Calculated properties

Co3NiSn2Y4 (space group Cm, monoclinic) was studied in PET-OMat-S (machine-learned potential), where its bulk modulus equals 80 GPa.
AlB2P2Sb (space group P3m1, trigonal) was studied in r2SCAN, where its bulk modulus equals 108 GPa.
Fe6Ge4Mg (space group R-3m, rhombohedral) was studied in MACE-MPA-0 (machine-learned potential), where its bulk modulus equals 119 GPa.
Cd2S3Se3Zn4 (space group Cm, monoclinic) was studied in Stillinger-Weber (force field), where its bulk modulus equals 68 GPa.